Calculated properties

hexagonal close-packed ruthenium (11-20) with 7.5 × 10¹⁸ fluorine atoms per m², deposited randomly and annealed, mean of 2 samples, 80 Å² surface cell / DFT (r2SCAN) (remark: not checked against measurements) / fraction of reflected electrons that keep their in-plane wavevector 0.63 / fraction of electrons reflected into another band 0.51
gaseous BiF4, name: bismuth tetrafluoride / binary-encounter-Bethe (BEB) theory on Hartree-Fock orbitals with an ωB97M-V threshold (remark: not checked against measurements; its ionization threshold is unsure) / peak total electron-impact ionization cross section 6.84 Å² / electron energy at the peak of the ionization cross section 115 eV
amorphous InGaZnO4 of low density (5.53 g/cm³), O atom (bonded to 2 In, 1 Ga and 1 Zn; 3.49 Å from the defect) at interstitial H (charge +1; as a hydroxyl; nearest metals In at 2.5 Å, Zn at 2.6 Å, Zn at 2.8 Å, Ga at 2.9 Å and Zn at 3.2 Å) / HSE06 on r2SCAN geometries (remark: such values missed their lab check; a learned potential made the glass) / quadrupole coupling C_Q of ¹⁷O -2.32 MHz
O vacancy holding two H in amorphous In-Ga-Zn oxide (In:Ga:Zn = 10:1:1), mean over sites / HISS + transition-state theory with r2SCAN prefactors (remark: a learned potential made the glass; not checked against measurements; a larger cell would probably lower r2SCAN's barrier at most sites) / log10 of the lowest-barrier hop's rate per second (charge 0, from two H on metals to H2, at 100 °C) -5.7 / log10 of the lowest-barrier hop's rate per second (charge 0, from two H on metals to H2, at 250 °C) -0.2 / log10 of the lowest-barrier hop's rate per second (charge 0, from two H on metals to H2, at 400 °C) 2.9
corundum (Al2O3), interstitial Ru, net spin 2 μB at charge +4 and 1 μB at charge +3 / DFT (r2SCAN) (remark: the same atoms are lower as another defect; it has rearranged away from the named sites; an unsure charge correction) / mass-weighted displacement ΔQ between the charge states (+4/+3) 1.05 amu^½ Å / largest displacement of an atom between the charge states (+4/+3) 0.08 Å
[WF5(OH)] in water, octahedral, singlet / B3LYP-D4/C-PCM with no outer waters / O-H bond length of the most positive H 0.974 Å / zero-point energy 63.2 kJ/mol / coordination number of W 6
polar orthorhombic ZrO2 (space group Pca2_1) with 12.5% of the cations replaced by In and 12.5% by Ta, stress-free, one quasi-random Zr24In4Ta4O64 cell / r2SCAN+rVV10 / mean Born effective charge of In 3.69 e / mean Born effective charge of Zr 5.38 e / mean Born effective charge of Ta 6.29 e / mean Born effective charge of O -2.64 e
post-reaction complex of the ligand exchange MoOCl4 + AlI3 → MoOCl3I + AlClI2 in the gas phase, singlet / ωB97X-D3(BJ) / Mo-Cl distance (bond that the reaction breaks) 2.74 Å / Mo-Cl Mayer bond order (bond that the reaction breaks) 0.45 / Al-I distance (bond that the reaction breaks) 3.94 Å / Al-I Mayer bond order (bond that the reaction breaks) 0.00 / Mo-I distance (bond that the reaction forms) 2.59 Å / Mo-I Mayer bond order (bond that the reaction forms) 1.36
bare (100) face of TiN, reaction HfCl4 → HfCl3* + Cl* at a full inhibitor layer of bis(dimethylamino)dimethylsilane (bound by SiMe2(NMe2)2 → SiC4H12N* + C2H6N*; 1.1 per nm²), 1.78 nm² cell / optB88-vdW//r2SCAN+rVV10 (remark: not checked against measurements; its electronic state is in doubt) / activation barrier (from the adsorbed state) 0.64 eV
polar orthorhombic ZrO2 (space group 29) with a cation-site Ti fraction of 6.25%, clamped to the polar phase's (001) plane at 0% biaxial strain, in its own lowest orientation, one quasi-random Zr30Ti2O64 cell / r2SCAN+rVV10 (remark: not checked against measurements) / calculated band gap (counting any defect levels) 3.42 eV
gaseous Zr(NEtMe)4⁻, doublet, anion of: tetrakis(ethylmethylamido)zirconium (TEMAZ) / ωB97X-D3(BJ) (remark: more diffuse functions might bind the anion more; the ion is at best metastable) / Hirshfeld charge on the Zr atom 0.50 e / least positive Hirshfeld charge on one ethylmethylamido ligand -0.39 e / most positive Hirshfeld charge on one ethylmethylamido ligand -0.37 e / Hirshfeld spin population on the Zr atom 0.74 / lowest Hirshfeld spin population on one ethylmethylamido ligand 0.06 / highest Hirshfeld spin population on one ethylmethylamido ligand 0.08
single F-for-O substitution in an amorphous oxide with cation composition In:Ga:Zn = 1:2:1, at an O site originally bonded to Ga at 1.82 Å, Ga at 1.90 Å, In at 2.20 Å / DD-PBE0 (remark: a learned potential made the glass; not checked against measurements; one site in one model) / reaction energy of filling the O vacancy (negative if favourable) (from ½F2, charge 0 when empty and +1 when filled, Fermi level at the conduction band minimum) -3.92 eV / reaction energy of filling the O vacancy (negative if favourable) (from ½F2, charge +2 when empty and +1 when filled, Fermi level at the conduction band minimum) -4.82 eV
GaN with dual cation substitution by Ca (16.7%) and Ta (8.33%) in the layered-hexagonal (h-BN-type) phase, layers held planar, stress-free, one quasi-random Ga36Ca8Ta4N48 cell / r2SCAN+rVV10 (remark: not checked against measurements) / energy relative to the wurtzite phase 321.4 meV per formula unit
Si(110), with one H on each top Si atom, B2H6 adsorbed, 1.25 nm² cell, gas at 10 Pa / transition-state theory on rev-vdW-DF2//r2SCAN+rVV10 (remark: not checked against measurements) / log10 of the equilibrium fractional coverage by the intact molecule, ignoring reactions (250 °C) -8.8
α-cristobalite SiO2(101) with 4.9 single silanols per nm², band of the antisymmetric deformation of CH3 bonded to Si (2 modes per cell) at the reacting site after the step O-H* + SiMe2(NMe2)2 → O-SiMe(NMe2)2* + CH4, 1.6 nm² cell / rev-vdW-DF2 (remark: not checked against measurements; the product may have lower forms) / infrared intensity (per cell, field normal to the surface) 2.6 km/mol
the gas-phase dissociative electron attachment e⁻ + Si(CH2tBu)Cl3 → Si(CH2tBu)Cl2 + Cl⁻ / r2SCAN-D4//ωB97X-D3(BJ) (remark: not checked against measurements) / thermochemical threshold energy at 0 K 1.04 eV